crystal	space group	case	theory	remark	result
ordered Rb0.5K0.5AgSe	P4mm	-	DFT-PBEsol	-	arithmetic mean of the Voigt and Reuss shear moduli 13.26 GPa; E_Hill 34.22 GPa; second-order elastic constant C11 55.72 GPa; second-order elastic constant C12 9.96 GPa; second-order elastic constant C13 19.70 GPa
LaV2Si2C	P4/mmm	-	DFT-PBEsol	without LO-TO splitting	top zone-centre optical mode 623 cm^-1
In5N4P	R3m	-	DFT-r2SCAN	-	computed VBM–CBM gap 0.00 eV
TiPtCu2	P4/mmm	lattice fixed to that of HfPtCu2	AM05+SOC	-	total magnetic moment per atom 0.15 μ_B/atom
MoNb2TaC4	Pmmm	-	r2SCAN-L	-	ΔHf -0.48 eV per atom
ordered InP0.5As0.25Sb0.25	P3m1	-2% biaxial strain parallel to (0001)	DFT (LDA)	-	strain energy per atom 8.873 meV/atom; average in-plane stress (σxx + σyy)/2 (tensile > 0) -2.601 GPa
MgCd2AsClI2	Pm	-	PBEsol+U	doubtful	hole effective mass (harmonic mean over directions) 0.329 m_e
La2PdCu	Fm-3m	-	BEEF-vdW	-	lowest q = 0 optical phonon frequency ν_opt (minus sign if imaginary) 59.08 cm^-1
YHf2N3	P-3m1	uniaxial strain ∥ [0001]: +2%	DFT-r2SCAN	-	unit cell dimension a 3.248 Å; cell length c 8.247 Å; theoretical density 10.76 g/cm3; mean NN distance 2.284 Å; shortest Hf–X distance (X in the first shell) 2.242 Å; longest Hf bond length in the first coordination shell 2.303 Å
CoPd3Si8	Pm-3m	-	DFT-HSE06	-	atomic volume 14.8 Å^3/atom
Mg3Hf3Ni5Pd	Cmm2	-	optB88-vdW	doubtful: it includes the strain energy of another functional's geometry	formation energy referenced to the P4/mmm phases of MgHfPd2 and MgHfNi2 2.739 meV/atom
NbRhPtZn	F222	-	DFT-HSE06	-	computed VBM–CBM gap 0.00 eV
YTi5Al4	P4/mmm	-	PET-OMat-S (machine-learned potential)	-	ΔHf -0.24 eV per atom
HgMg4S5	I-4m2	-	DFT-r2SCAN	doubtful	hole effective mass (harmonic mean over directions) 0.868 m_e
Mn2CoGe	F-43m	+0.75% uniaxial strain along [001]	CHGNet 0.3.0 (machine-learned potential)	-	atomic volume 11.9 Å^3/atom
ordered Cs0.5Na0.5I	P4/nmm	-	optB86b-vdW	-	ΔHf -1.66 eV per atom
ordered In0.5Al0.5Sb	P-4m2	+1.6% biaxial strain parallel to (001)	DFT-HSE06	-	unit cell dimension a 4.565 Å; cell length c 12.51 Å; theoretical density 4.910 g/cm3; mean NN distance 2.751 Å; shortest Al–X distance (X in the first shell) 2.707 Å; longest Al bond length in the first coordination shell 2.717 Å
CaCdPH	R-3m	-	DFT-PBEsol	-	second-order elastic constant C13 28.92 GPa; second-order elastic constant C33 81.53 GPa; second-order elastic constant C44 40.46 GPa; ν_VRH 0.220; polycrystalline longitudinal elastic wave velocity vl 5.064 km/s; S-wave velocity of the polycrystalline material 3.035 km/s
CuAgS4O10	P-1	lattice fixed to that of CuAgSe4O10	r2SCAN+D3(BJ)	-	largest atomic spin magnetic moment 0.515 Bohr magnetons
LiLa2CuO2Se2	P-4m2	on the lattice of LiLa2CuO2S2	DFT-HSE06	-	computed VBM–CBM gap 3.12 eV
HfTaPt10	C2/m	-3% biaxial strain parallel to (001)	HSEsol	doubtful	strain energy per atom 27.52 meV/atom
Hg3Zn5S5Se3	P3m1	+2.4% biaxial strain in the (0001) plane, other dimensions held	DFT-PBEsol	-	lowest q = 0 optical phonon frequency ν_opt (minus sign if imaginary) 16.90 cm^-1
Sn4TiS4Se6	P3m1	+0.75% biaxial strain parallel to (0001)	SevenNet-l3i5+D3(BJ) (machine-learned potential)	-	strain energy per atom 1.022 meV/atom; average in-plane stress (σxx + σyy)/2 (tensile > 0) 0.905 GPa
Pt2InF8	C2/m	-	rVV10	without LO-TO splitting	top zone-centre optical mode 548 cm^-1